ordered In0.25Ga0.75P0.75As0.25 (Amm2) (+1% axial strain along [001] at fixed cross-section) was studied in MACE-MPA-0+D3(BJ) (machine-learned potential), where its E(ε) − E(0) equals 0.802 meV atom⁻¹ and its σ_uniaxial (tensile > 0) equals 1.140 GPa.
Within PET-OMAD-S (machine-learned potential), BaCu2As2 (P4/nmm) (shear strain of +3.6% between the [001] and [100] directions) is found to have an E(ε) − E(0) of 3.925 meV atom⁻¹ and a shearing stress of 1.860 GPa.